Calculated properties

| Compound | Space group | Theory | Result |
|---|---|---|---|
| Cs2Ga6Ge3Te14 | P-3m1 | r2SCAN+rVV10 | theoretical smallest direct gap including spin–orbit coupling (SOC) 0.83 eV |
| Sc3PbC | Pm-3m | r²SCAN | CIELAB lightness L* 73; a* coordinate in CIELAB color space 1; b* (CIELAB color) 5; chroma C* 5 |
| HfTiIrPd | F-43m | r²SCAN | Fermi-level DOS projected onto Hf 5d orbitals (per eV per Hf atom) 0.65; Fermi-level DOS projected onto Ti 3d orbitals (per eV per Ti atom) 1.65; Fermi-level DOS projected onto Ir 5d orbitals (per eV per Ir atom) 0.46; Fermi-level DOS projected onto Pd 4d orbitals (per eV per Pd atom) 0.34 |
| K2CaSnSe4 | I-42m | r2SCAN+rVV10 shifted to the HSE06 gap | threshold energy for direct absorption of 1 per micrometer 2.97 eV; theoretical blueshift of the absorption onset from the bandgap 0.09 eV; threshold energy for direct absorption of 10 per micrometer 3.28 eV; direct absorption coefficient at 589 nm 0.00 per μm; photovoltaic efficiency limit of a 0.5 μm film from direct optical transitions 4.8 % |
| VW7 | R-3m | r²SCAN | imaginary dielectric function ε_2 (interband only) at 0.5 eV 20; imaginary dielectric function ε_2 (interband only) at 0.75 eV 25; imaginary dielectric function ε_2 (interband only) at 1 eV 30; imaginary dielectric function ε_2 (interband only) at 1.25 eV 31; imaginary dielectric function ε_2 (interband only) at 1.5 eV 30; imaginary dielectric function ε_2 (interband only) at 2 eV 25 |
| C18H20N2O14S2 | P-1 | r2SCAN+rVV10 | E_form -0.56 eV atom⁻¹ |
| C18H38Cl4CrO4Zn2 | P-1 | r2SCAN+rVV10 | V_zz at the Cr nucleus -6.17 ×10²¹ V/m²; EFG asymmetry parameter η at the Cr site 1; magnitude of C_Q(Cr) 22.4 MHz; highest zero-field quadrupole resonance frequency of the Cr nuclei 12.9 MHz; V_zz at the Zn nucleus -12.9 ×10²¹ V/m²; EFG asymmetry parameter η at the Zn site 0.09 |
| Ta6Si5 | Ibam | r²SCAN | imaginary dielectric function ε_2 (interband only) at 3 eV 18; imaginary dielectric function ε_2 (interband only) at 5 eV 12 |
| uranium digermanide | Cmmm | r²SCAN | maximum ρλ over the transport axes 32.2 ×10⁻¹⁶ Ω m² |
| La4GeSb2 | I-42d | r2SCAN+rVV10 | magnetic moment per atom 0.20 μB/atom |
| NpI2Br | C2/m | r2SCAN+rVV10 | magnitude of the Np spin magnetic moment with spin-orbit coupling 3.63 Bohr magnetons; spin contribution to the total magnetic moment with SOC 3.88 μB per formula unit |
| Sc2Pt4GeSi | Amm2 | r²SCAN | stiffness coefficient c11 381 GPa; stiffness coefficient c12 136 GPa; stiffness coefficient c13 99.9 GPa; stiffness coefficient c22 224 GPa; stiffness coefficient c23 166 GPa; stiffness coefficient c33 235 GPa |
| Ca2RhCuGa | Imm2 | r²SCAN | average Bader volume of Ca 14.6 Å3; average Bader volume of Rh 28.5 Å3; average Bader volume of Cu 21.7 Å3; average Bader volume of Ga 23.2 Å3 |
| Zr2CN | P4/mmm | r²SCAN | volume-specific absorption cross-section σ_abs/V of a small sphere in H₂O (400–700 nm) 24 μm²/μm³; volume-specific absorption cross-section σ_abs/V of a small sphere in H₂O (700–1350 nm) 10 μm²/μm³ |
| Dy2CuB8O16 | P2_1/c | r2SCAN+U | 5d orbital population per Dy atom (occupied states) 1.1; DOS-weighted average of E − E_VBM over occupied Dy 5d states -3.67 eV; 3d orbital population per Cu atom (occupied states) 9.2; DOS-weighted average of E − E_VBM over occupied Cu 3d states -2.89 eV; 2p orbital population per B atom (occupied states) 1.1; DOS-weighted average of E − E_VBM over occupied B 2p states -5.62 eV |
| Ca2MgNi2 | Immm | r²SCAN | V_zz at the Ca nucleus 2.04 ×10²¹ V/m²; EFG asymmetry parameter η at the Ca site 0.92; magnitude of C_Q(Ca) 2.01 MHz; highest zero-field quadrupole resonance frequency of the Ca nuclei 0.392 MHz; V_zz at the Mg nucleus 1.97 ×10²¹ V/m²; EFG asymmetry parameter η at the Mg site 0.54 |
| La3Co2Al3 | C2/m | r²SCAN | Fermi-level DOS projected onto La 5d orbitals (per eV per La atom) 0.44; Fermi-level DOS projected onto La 4f orbitals (per eV per La atom) 0.062; Fermi-level DOS projected onto Co 3d orbitals (per eV per Co atom) 0.51; Fermi-level DOS projected onto Al 3p orbitals (per eV per Al atom) 0.32 |
| Nb6OsPt | Pm-3 | r²SCAN | average volume per atom 17.2 Å3/atom |
| Ba2Mg4Zn3In | P-4m2 | r²SCAN | theoretical E_g 0.00 eV |
| C6H18O8P2Zn | C2/c | r2SCAN+rVV10 shifted to the HSE06 gap | refractive index at 589 nm in a direction 5° from the a axis 1.55; refractive index along the b axis at 589 nm 1.56; refractive index n for 589 nm light polarised almost normal to the a–b plane 1.57 |
| Ca4Ir2Zn3 | C2/m | r²SCAN | NN Ir–Zn separation 2.52 angstrom; NN Ca–Ir separation 2.82 angstrom |
| Sr2LuUO6 | Fm-3m | r2SCAN+U | average volume per atom 15.7 Å3/atom |
| Ti2VIr2CuAl2 | P-4m2 | r²SCAN | magnetic moment per atom 0.26 μB/atom |
| CuP2S6 | C2/c | r²SCAN | B/G 2.16; speed of longitudinal sound waves 4.20 km/s; transverse speed of sound 2.24 km/s; average sound velocity 2.51 km/s; Debye temperature 269 K; minimum lattice contribution to the thermal conductivity 0.63 W/m·K |